formula  symmetry  functional  HSE06 electronic dielectric constant  experiment
mullite-type Bi2Ga4O9  -  HSE06, on the structure from r2SCANh  4.06  -
O2Sc  C2/m, #12  HSE06, on the structure from r2SCAN  4.09  -
ordered ZnTe0.5S0.5  Cm, #8  HSE06, on the structure from r2SCAN+rVV10  6.37  -
O22Si4Sr4Ti5  C2/m, #12  HSE06, on the structure from r2SCAN  3.71  -
chalcopyrite GeMgP2  -  HSE06, on the structure from r2SCAN+rVV10  7.96  -
CuO6V2  P-1, #2  HSE06, on the structure from r2SCAN  4.49  -
F7PaRb2  C2/c, #15  HSE06, on the structure from r2SCAN  2.30  -
AgIn3Sb2Te2  P-4m2  HSE06, on the structure from HSEsol  10.91  -
Ca3Ga2Ge3O12  Ia-3d  HSE06, on the structure from r2SCANh  3.34  -
Ca5N6Si2  C2/c, #15  HSE06, on the structure from r2SCAN  4.53  -
Ag2CdS4Si  Pmn21, #31  HSE06, on the structure from r2SCAN  5.37  -
inverse spinel NiFe2O4  Imma  HSE06, on the structure from r2SCAN+U  5.34  NiFe2O4 (spinel, Fd-3m): electronic permittivity = 7 (at 5000 nm, real part at about 5 um, above lattice modes, infrared optical constants)
ordered Hg0.25Zn0.75O  Pmn21, #31  HSE06, on the structure from r2SCANh  4.66  -
AlSbTeZn  R3m, #160  HSE06, on the structure from r2SCANh  8.66  -
scheelite-type NaO4Re  -  HSE06, on the structure from r2SCAN+rVV10  2.95  -
2H-AgFeO2  P63/mmc  HSE06, on the structure from r2SCAN+U  6.12  -